Calculated properties

r²SCAN molecular dynamics predicts that the recoil ejection of Ti from the surface of initially bare TiN(100), then modified (added O: 22.4 per nm²) (kick along the outward normal to the Ti atom, which has 5 Ti-O bonds to the surface and lies 2.15 Å below the highest atom, 0.71 nm² cell at 0 K, one trajectory after a recoil of 14.77 eV) has a force on Ti at 7.18 fs (positive back toward the surface) of 5.00 eV/Å, a force on Ti at 15.03 fs (positive back toward the surface) of 2.64 eV/Å, a force on Ti at 22 fs (positive back toward the surface) of 3.79 eV/Å, a force on Ti at 31.2 fs (positive back toward the surface) of 4.34 eV/Å, a force on Ti at 41.99 fs (positive back toward the surface) of 4.45 eV/Å and a force on Ti at 53.05 fs (positive back toward the surface) of 2.64 eV/Å.